Computed values

Ta3MoS6Se2 [Imm2, No. 44], neutral Ta vacancy (VTa) (next to 4 S and 2 Se), pure-element reservoirs, 24-atom supercell; r²SCAN (remark: doubtful: it includes the strain energy of another functional's geometry); defect formation energy 6.2 eV
intermetallic CoPdNi2 [P3m1, No. 156]; GGA-PBEsol; density of states within about 0.2 eV of the Fermi energy 1.401 states/eV per atom; average vF 2.435 10⁵ m/s; spin polarization near EF -74.85 %; VRH shear modulus G 83.65 GPa; VRH-averaged elastic modulus E 222.6 GPa; elastic tensor component C11 351.7 GPa